Calculated properties

With r2SCAN, we obtain for Ba2Y3Sn4 (space group P21/c, No. 14) an average Bader volume per Ba atom of 29.3 Å³, an average Bader volume per Y atom of 19.6 Å³ and an average Bader volume per Sn atom of 44.2 Å³.
With r2SCAN, we obtain for 119Sn Mössbauer spectroscopy of SrSnB12 (space group Fm-3m, No. 225) a Sn isomer shift relative to CaSnO3 or SnO2 of 4.35 mm/s and a ΔE_Q(Sn) of 0.00 mm/s.
With r2SCAN, we obtain for LaPd4Te2 (space group P42/mnm) a La 5d contribution to N(E_F) in states per eV per La atom of 0.40, a La 4f contribution to N(E_F) in states per eV per La atom of 0.10, a Pd 4d contribution to N(E_F) in states per eV per Pd atom of 0.55, a Te 5s contribution to N(E_F) in states per eV per Te atom of 0.025 and a Te 5p contribution to N(E_F) in states per eV per Te atom of 0.44.
Calculations on Bi2MnSe4 (space group C2/m, No. 12) with r2SCAN+rVV10 yield a K/μ of 2.17, a compressional wave velocity of 2.92 km s⁻¹, a speed of sound (transverse waves) of 1.56 km s⁻¹, a mean sound velocity v_m of 1.74 km s⁻¹, a Debye temperature of 174 K and a minimal lattice thermal conductivity (k_min) of 0.38 W/m·K.